Calculated properties

Task: estimate the PBEsol+DMFT result for Na3VS2Se2 (space group Cmm2, orthorhombic).
Answer: largest lasting moment of a d shell in the paramagnet 0.026 μB and largest instantaneous moment of a d shell 1.698 μB